First-principles data

When HfPtSi2 [Pmc21] (-1.2% biaxial strain in the (010) plane) is calculated with r2SCAN meta-GGA, the mean density of states in a window of roughly ±0.2 eV centred on EF is 0.449 states/eV per atom, the energy difference ΔE with respect to the unstrained lattice is 2.734 meV/atom and the average in-plane stress (tensile positive) is -2.043 GPa.
We ran PET-OMat-S (machine-learned potential) on Al2GaNSb2 [P3m1] (remark: without LO-TO splitting) and found that its highest-frequency Γ mode without LO–TO splitting is 684 cm⁻¹.